DFT results

Formula  Symmetry  Functional  Result
Cu2TiO4  P2/m  r2SCAN+U+rVV10  volumetric mass density 5.39 g/cm^3; signed distance to the hull of all other phases (positive above) 33 meV per atom
Y2MgSiO6  P21/c  r2SCAN+U  formation enthalpy -3.54 eV/atom